amorphous Ga-Zn-O with Ga:Zn = 5:1, O atom (bonded to 3 Ga; 2.32 Å from the defect) at an O vacancy (charge +2; the missing O was bonded to 4 Ga; nearest metals Ga at 2.0 Å, Ga at 2.1 Å, Ga at 2.3 Å, Ga at 2.4 Å and Ga at 3.6 Å)
functional: HSE06 on r2SCAN geometries
remark: such values missed their lab check; a learned potential made the glass
quadrupole coupling C_Q of ¹⁷O: 6.77 MHz

amorphous In-Ga-O with In:Ga = 1:5, O atom (bonded to 1 In and 2 Ga; 3.77 Å from the defect) at an O vacancy (charge +2; the missing O was bonded to 3 Ga; nearest metals Ga at 1.8 Å, Ga at 1.9 Å, Ga at 3.3 Å, Ga at 3.5 Å and Ga at 3.6 Å)
functional: LAK on r2SCAN geometries
remark: such values missed their lab check; a learned potential made the glass; includes a lasting rearrangement of the glass; the sign means little, as η is near 1
quadrupole coupling C_Q of ¹⁷O: -3.79 MHz

amorphous In-Ga-O with In:Ga = 1:2, O atom (bonded to 2 In and 1 Ga; 2.18 Å from the defect) at an O vacancy with one H 4.3 Å away (charge +1; as H on metal; the missing O was bonded to 1 In and 2 Ga; the metals nearest to the vacant site are Ga at 1.9 Å, In at 2.0 Å, Ga at 2.3 Å, In at 2.9 Å and Ga at 3.5 Å)
functional: LAK on r2SCAN geometries
remark: such values missed their lab check; a learned potential made the glass
quadrupole coupling C_Q of ¹⁷O: 5.16 MHz

amorphous In-Zn-O with In:Zn = 2:1, O atom (bonded to 2 In and 1 Zn; to 2 In and 2 Zn without the defect; 3.45 Å from the defect) at an O vacancy (charge +2; the missing O was bonded to 3 In; nearest metals In at 2.1 Å, In at 2.5 Å, In at 2.8 Å, Zn at 3.0 Å and Zn at 3.3 Å)
functional: HSE06 on r2SCAN geometries
remark: such values missed their lab check; a learned potential made the glass; includes a lasting rearrangement of the glass
quadrupole coupling C_Q of ¹⁷O: 5.09 MHz

amorphous 2:3:1 indium-gallium-zinc oxide, O atom (bonded to 3 Ga; to 1 In and 3 Ga without the defect; 3.11 Å from the defect) at an O vacancy holding one H (charge -1; as H on metal; the missing O was bonded to 2 In, 1 Ga and 1 Zn; nearest metals In at 1.7 Å, Zn at 2.2 Å, Ga at 2.3 Å, In at 3.1 Å and Ga at 3.4 Å)
functional: HSE06 on r2SCAN geometries
remark: such values missed their lab check; a learned potential made the glass; it may ionize in a larger cell; metals trap two of the electrons, and in HSE06 such forms are almost never as stable as charge +1
quadrupole coupling C_Q of ¹⁷O: 4.39 MHz

amorphous In-Ga-Zn oxide (In:Ga:Zn = 3:2:1), O atom (bonded to 3 In and 2 Zn; 3.69 Å from the defect) at interstitial H (charge -1; as a hydroxyl; nearest metals Ga at 2.3 Å, Zn at 2.6 Å, In at 2.7 Å, Ga at 2.7 Å and Ga at 3.0 Å)
functional: HSE06 on r2SCAN geometries
remark: such values missed their lab check; a learned potential made the glass; it may ionize in a larger cell; metals trap two of the electrons, and in HSE06 such forms are almost never as stable as charge +1; the sign means little, as η is near 1
quadrupole coupling C_Q of ¹⁷O: 1.22 MHz

amorphous 2:1:3 indium-gallium-zinc oxide, O atom (bonded to 1 In and 3 Zn; 2.63 Å from the defect) at an O vacancy holding two H (charge 0; as two H on metals; the missing O was bonded to 3 In and 1 Zn; nearest metals In at 2.0 Å, In at 2.1 Å, Zn at 2.5 Å, In at 2.6 Å and Zn at 3.2 Å)
functional: LAK on r2SCAN geometries
remark: such values missed their lab check; a learned potential made the glass
quadrupole coupling C_Q of ¹⁷O: 2.12 MHz

amorphous In-Ga-O with In:Ga = 2:1, O atom (bonded to 3 Ga; 2.66 Å from the defect) at an O vacancy holding two H (charge +2; as one H on metal and a hydroxyl; the missing O was bonded to 2 In and 2 Ga; nearest metals Ga at 1.8 Å, Ga at 1.9 Å, In at 2.7 Å, In at 3.2 Å and Ga at 3.5 Å)
functional: HSE06 on r2SCAN geometries
remark: such values missed their lab check; a learned potential made the glass; includes a lasting rearrangement of the glass
quadrupole coupling C_Q of ¹⁷O: 5.57 MHz

amorphous InGaZnO4 of low density (5.53 g/cm³), O atom (bonded to 4 In; 3.55 Å from the defect) at interstitial H (charge +1; as a hydroxyl; nearest metals Ga at 2.3 Å, Zn at 2.3 Å, Zn at 2.7 Å, Ga at 2.8 Å and In at 3.0 Å)
functional: HSE06 on r2SCAN geometries
remark: such values missed their lab check; a learned potential made the glass; the sign means little, as η is near 1
quadrupole coupling C_Q of ¹⁷O: -2.07 MHz

amorphous In-Zn-O with In:Zn = 5:1, O atom (bonded to 4 In; 3.18 Å from the defect) at an O vacancy (charge +2; the missing O was bonded to 1 In and 2 Zn; nearest metals In at 2.2 Å, Zn at 2.3 Å, Zn at 2.5 Å, In at 3.2 Å and In at 3.7 Å)
functional: LAK on r2SCAN geometries
remark: such values missed their lab check; a learned potential made the glass
quadrupole coupling C_Q of ¹⁷O: -1.95 MHz

amorphous In-Ga-Zn oxide (In:Ga:Zn = 1:4:1), O atom (bonded to 3 Ga; 3.59 Å from the defect) at an O vacancy holding one H (charge +1; as H on metal; the missing O was bonded to 1 In, 1 Ga and 1 Zn; nearest metals Ga at 2.1 Å, Zn at 2.1 Å, In at 2.7 Å, Ga at 2.7 Å and Zn at 3.1 Å)
functional: DFT-r2SCAN
remark: such values missed their lab check; a learned potential made the glass
quadrupole coupling C_Q of ¹⁷O: 4.49 MHz
field-gradient asymmetry η: 0.68

amorphous Ga-Zn-O with Ga:Zn = 2:1, O atom (bonded to 2 Ga and 1 Zn; 3.36 Å from the defect) at interstitial H (charge -1; as H on metal; nearest metals Ga at 1.7 Å, Ga at 1.8 Å, Zn at 2.7 Å, Zn at 3.0 Å and Ga at 3.1 Å)
functional: LAK on r2SCAN geometries
remark: such values missed their lab check; a learned potential made the glass; usually not the lowest form at this charge
quadrupole coupling C_Q of ¹⁷O: 5.46 MHz

amorphous Ga-Zn-O with Ga:Zn = 1:1, O atom (bonded to 2 Ga and 1 Zn at 1.82 to 1.93 Å), defect-free, quenched sample 4
functional: HSE06 on r2SCAN geometries
remark: such values missed their lab check; a learned potential made the glass
quadrupole coupling C_Q of ¹⁷O: 5.83 MHz

amorphous 1:3:2 indium-gallium-zinc oxide, O atom (neighbours Ga at 1.82 Å (which has 4 O), Zn at 2.07 Å (4 O), Zn at 2.15 Å (5 O), In at 2.22 Å (5 O); 3.13 Å from the defect) at an O vacancy holding one H (charge -1; as H on metal; the missing O was bonded to 2 Ga and 2 Zn; nearest metals Ga at 1.8 Å, Zn at 2.2 Å, Ga at 2.4 Å, Zn at 3.3 Å and Ga at 3.6 Å)
functional: DFT-r2SCAN
remark: such values missed their lab check; a learned potential made the glass; metals trap two of the electrons, and in HSE06 such forms are almost never as stable as charge +1
quadrupole coupling C_Q of ¹⁷O: -3.28 MHz
field-gradient asymmetry η: 0.82

amorphous 1:3:6 indium-gallium-zinc oxide, O atom (bonded to 2 Ga and 1 Zn; 3.74 Å from the defect) at interstitial H (charge +1; as a hydroxyl; nearest metals Ga at 2.5 Å, Zn at 2.6 Å, In at 3.0 Å, Zn at 3.0 Å and Zn at 3.1 Å)
functional: LAK on r2SCAN geometries
remark: such values missed their lab check; a learned potential made the glass
quadrupole coupling C_Q of ¹⁷O: 4.91 MHz

amorphous In-Zn-O with In:Zn = 1:2, O atom (bonded to 4 Zn; 3.35 Å from the defect) at an O vacancy holding two H (charge 0; as two H on metals; the missing O was bonded to 1 In and 3 Zn; nearest metals Zn at 1.8 Å, In at 1.8 Å, Zn at 2.2 Å, Zn at 2.7 Å and In at 3.2 Å)
functional: DFT-r2SCAN
remark: such values missed their lab check; a learned potential made the glass
quadrupole coupling C_Q of ¹⁷O: 1.61 MHz
field-gradient asymmetry η: 0.40

amorphous Ga2O3 (a-Ga2O3), O atom (bonded to 2 Ga at 1.76 to 1.83 Å), defect-free, quenched sample 5
functional: DFT-r2SCAN
remark: such values missed their lab check; a learned potential made the glass
quadrupole coupling C_Q of ¹⁷O: 5.75 MHz
field-gradient asymmetry η: 0.80